formula  case  functional  remark  initial-state ΔBE(C 1s) vs. defect-free crystal (single atom at r = 1.6 Å from defect center) [eV]  initial-state C 1s BE shift vs. pristine bulk (one atom at 2.3 Å from the defect center, lower-valued of 2 distinct environments there) [eV]  initial-state ΔE<sub>B</sub>(C 1s) w.r.t. perfect crystal (one atom at r = 2.3 Å from defect center, higher-valued of 2 site types at this r) [eV]  initial-state ΔBE(Si 2p) vs. defect-free crystal (single atom at r = 2.5 Å from defect center) [eV]  initial-state chemical shift of the silicon 2p binding energy, referenced to the perfect host, for the atom with the 3rd highest value among 3 distinct kinds located 2.8 Å from the centre of the defect [eV]  initial-state ΔE<sub>B</sub>(Si 2p) w.r.t. perfect crystal (one atom at r = 2.8 Å from defect center, 2nd highest value of 3 site types at this r) [eV]
4H-CSi  O interstitial neighboring substitutional Mg on the Si site (O<sub>i</sub>–Mg<sub>Si</sub>), 4H polytype, charge -2, on the Si site with 4 C at 1.88 to 1.89 Å and the C site with 4 Si at 1.88 to 1.90 Å  r²SCAN  such values missed their lab check  -1.20  -2.06  -1.90  -0.64  -1.41  -1.33